Simulation summary

r²SCAN gives Si4 Y3 (Immm) (non-spin-polarized) a formation energy of -0.80 eV/atom.

r²SCAN gives the (110) surface plane of Al2 Mg5 Sr1 (Immm) a work function of 3.01 eV.

DD-r2SCANH with spin-orbit coupling predicts that Al1 Cu1 Na2 P2 (Ibam) has an excess of the least direct gap over the band gap by DD-r2SCANH of 0.21 eV.

r²SCAN gives Y3Zr2N4 (P-3m1) a volume of 15.2 Å³/atom.

r²SCAN gives Ge16 O48 Ru1 Sr15 (I4mm) (remark: the magnetic order is undecided) a largest atomic moment of 3.10 μB, a magnetisation of 0.06 T, a size of the spin polarisation at Fermi level of 84 % and a lead of parallel spins over the best other order of 0.0 meV per magnetic atom.

r²SCAN predicts that Ca3Mg4In4 (Immm) has a formation energy of -0.37 eV/atom.

evGW0 from r2SCAN predicts that C3 N8 O6 (P21212) has a least direct gap by evGW0 of 6.30 eV.

r2SCAN+rVV10 predicts that the (10-14) surface of CdGaSbTe (R3m) has a surface energy of 0.62 J/m2.